Calculated properties

[r2SCAN] cubic Pd₃In in Pm3̄m, Bi incorporated on the In sublattice, 1 in 8 (remark: doubtful): substitution energy = 0.65 eV
[r2SCAN+rVV10] tetragonal ScZrPd₆ in P4/mmm, Hf incorporated on the Zr sublattice, 1 in 4 (remark: doubtful: it includes the strain energy of another functional's geometry): substitution energy = -0.17 eV
[r2SCAN] trigonal GaAlP₂ in P3m1, Pb incorporated on the Al sublattice (site 3 of 4), 1 in 16: substitution energy = 2.88 eV
[rev-vdW-DF2] monoclinic Ba₂LaNbO₆ in C2/m, Ir incorporated on the Nb sublattice, 1 in 4 (remark: doubtful: it includes the strain energy of another functional's geometry): substitution energy = 7.11 eV